| Crystal | Space group | Case | Method | Work function φ [eV] |
|---|---|---|---|---|
| PdAu4In | C2/m | (100) surface, 4.3 Å film | DFT (r2SCAN) | 5.07 |
| Ca2Ag3In2 | C2/m | (100) surface, 15.3 Å film | rMS-RPBEl | 3.16 |
| manganese gallium silicide (Mn2Ga2Si) | No. 164 | (0001) facet, 10.0 Å thin film | DFT (PBEsol) | 4.50 |
| Ce1 Cl1 Te1 | - | slab cut parallel to the (001) plane, about 8 Å thick, with sulfur in place of the outermost tellurium | PBEsol+SOC | 4.54 |